formula & system & theory & Ru–O(ligand) distance (mean) [angstrom] & mean Ru–O(hydroxo) distance [angstrom] & ⟨r(Ru–OH2)⟩ [angstrom] & number of H-bonds donated to outer-shell waters & total number of HBs accepted from the outer solvating waters \\
\hline
aqueous [Ru(HO2)2(OH)(H2O)3] & octahedral, doublet, ligand bound by 2 O, protonated at O ×2; ligand, in any protonation state: peroxide & B3LYP-D4/C-PCM with 12 explicit outer waters & 1.985 & 2.001 & 2.114 & 6 & 7 \\